Simulation summary

tetragonal AuCuIn₄ (space group P4/mmm, no. 123), (110) in-plane biaxial strain of -0.5%; PET-MAD-S 1.6 (machine-learned potential) (remark: without LO-TO splitting); highest zone-center phonon 155 cm⁻¹